First-principles data

LAK on r2SCAN geometries predicts that a Ga atom (bonded to 4 O; 3.55 Å from the defect) at an O vacancy holding two H (charge 0; as two H on metals; the missing O was bonded to 1 In and 2 Ga; nearest metals Ga at 2.0 Å, Ga at 2.0 Å, In at 2.4 Å, Zn at 2.9 Å and Zn at 3.0 Å) in amorphous InGaZnO4 (remark: such values missed their lab check; a learned potential made the glass) has a ⁷¹Ga quadrupolar coupling constant C_Q of -5.5 MHz.

r2SCAN gives a Ga atom (bonded to 5 O; to 4 O without the defect; 3.09 Å from the defect) at an O vacancy (charge +2; the missing O was bonded to 3 Ga; nearest metals Ga at 1.9 Å, Ga at 2.1 Å, Ga at 2.3 Å, Ga at 3.0 Å and Ga at 3.1 Å) in amorphous Ga2O3 (remark: such values missed their lab check; a learned potential made the glass; includes a lasting rearrangement of the glass; the sign means little, as η is near 1) a ⁷¹Ga quadrupolar coupling constant C_Q of 13.1 MHz and a quadrupole asymmetry parameter η of 0.98.

r2SCAN predicts that a Ga atom (neighbours O at 1.84, 1.84 and 1.88 Å; H at 1.55 Å; nearest metal Zn at 3.01 Å; 1.55 Å from the defect) at an O vacancy holding one H (charge -1; as H on metal; the missing O was bonded to 2 Ga and 2 Zn; nearest metals Ga at 1.4 Å, Ga at 1.7 Å, Ga at 2.1 Å, Ga at 3.0 Å and Ga at 3.6 Å) in amorphous Ga-Zn oxide (Ga:Zn = 5:1) (remark: such values missed their lab check; a learned potential made the glass; metals trap two of the electrons, and in HSE06 such forms are almost never as stable as charge +1; the sign means little, as η is near 1) has a ⁷¹Ga quadrupolar coupling constant C_Q of 20.6 MHz and a quadrupole asymmetry parameter η of 0.91.

r2SCAN predicts that a Ga atom (bonded to 4 O at 1.84 to 1.88 Å) in amorphous indium gallium zinc oxide with an atomic ratio of In:Ga:Zn = 1:3:2 (no defects, quench #7) (remark: such values missed their lab check; a learned potential made the glass) has a ⁷¹Ga quadrupolar coupling constant C_Q of -16.7 MHz and a quadrupole asymmetry parameter η of 0.77.

r2SCAN predicts that a Ga atom (bonded to 4 O; 3.70 Å from the defect) at an O vacancy holding two H (charge +2; as one H on metal and a hydroxyl; the missing O was bonded to 1 In and 2 Ga; nearest metals Ga at 1.8 Å, In at 2.1 Å, Ga at 2.2 Å, In at 3.3 Å and Ga at 3.6 Å) in amorphous ternary oxide containing indium and gallium in a mole ratio of 1 to 2 (remark: such values missed their lab check; a learned potential made the glass; the structure isn't a minimum in HSE06) has a ⁷¹Ga quadrupolar coupling constant C_Q of -12.5 MHz and a quadrupole asymmetry parameter η of 0.70.

LAK on r2SCAN geometries gives a Ga atom (bonded to 4 O; 2.55 Å from the defect) (the higher in coupling of 2 such) at interstitial H (charge +1; as a hydroxyl; nearest metals Ga at 2.5 Å, Ga at 2.5 Å, In at 2.6 Å, Ga at 2.9 Å and Ga at 3.3 Å) in amorphous indium gallium zinc oxide with an atomic ratio of In:Ga:Zn = 1:2:1 (remark: such values missed their lab check; a learned potential made the glass) a ⁷¹Ga quadrupolar coupling constant C_Q of 21.9 MHz.

LAK on r2SCAN geometries predicts that a Ga atom (bonded to 4 O; 3.43 Å from the defect) at an O vacancy holding one H (charge +1; as H on metal; the missing O was bonded to 3 Ga; nearest metals Ga at 1.9 Å, Ga at 2.1 Å, Ga at 2.3 Å, In at 3.0 Å and Ga at 3.4 Å) in amorphous In-Ga oxide (In:Ga = 1:5) (remark: such values missed their lab check; a learned potential made the glass) has a ⁷¹Ga quadrupolar coupling constant C_Q of 12.5 MHz.